* Mg2Zn3S5 in I-4m2: PBEsol mean electron effective mass 0.20 electron masses
* rhombohedral CaBr$_2$ (calcium bromide) in R$\bar{3}$m, in the SrBr$_2$ lattice: LDA mean electron effective mass 0.37 electron masses
* triclinic C$_{10}$H$_{14}$O$_4$Pt in P$\bar{1}$: rev-vdW-DF2 (remark: doubtful) mean electron effective mass 2.89 electron masses
* Sr3CaMg4O8 in Pm: r²SCAN mean electron effective mass 0.39 electron masses
* KYbBr3 in Pm-3m, +0.75% biaxial strain in the (111) plane: PBEsol mean electron effective mass 0.36 electron masses
* orthorhombic GeSi$_6$C$_7$ in Imm2: PBEsol (remark: doubtful) mean electron effective mass 0.29 electron masses
* cubic Mg$_2$AlNbO$_6$ in Fm$\bar{3}$m: revTPSS mean electron effective mass 0.30 electron masses
* M'-LuTaO4 in P2/c: mBJ mean electron effective mass 2.59 electron masses
* monoclinic SbInO$_3$ in Cm: r2SCAN+rVV10 mean electron effective mass 0.47 electron masses
* tetragonal AgNaIn$_2$S$_4$ in I$\bar{4}$2m: OFR2 mean electron effective mass 0.19 electron masses
* InGa2Al3Sb6 in R3: mBJ mean electron effective mass 0.09 electron masses
* tetragonal Sn$_2$TiO$_4$ in P4$_2$/mbc, +4.5% biaxial strain parallel to (001): PBEsol mean electron effective mass 0.98 electron masses
* tetragonal KLiCrO$_4$ in I$\bar{4}$: r²SCAN (remark: doubtful) mean electron effective mass 4.84 electron masses
* monoclinic benzene (C$_6$H$_6$) in P2$_1$/c, -3% biaxial strain parallel to (001): PBEsol+D3(BJ) mean electron effective mass 1.65 electron masses
* triclinic C$_{16}$H$_4$Br$_4$N$_4$ in P$\bar{1}$, +3.6% biaxial strain parallel to (100): r2SCAN+D3(BJ) (remark: doubtful) mean electron effective mass 2.59 electron masses
* Ag2Li2TiS4 in I-42m: PBEsol mean electron effective mass 1.33 electron masses